{"formula": "Cs2NaAuI4Cl2", "sg": "P21/c", "case": "no spin", "xc": "PBE", "energy of formation [eV/atom]": -1.1}
{"formula": "MnGaGe (manganese gallium germanide)", "sg": "#129", "xc": "PBE", "energy of formation [eV/atom]": -0.1}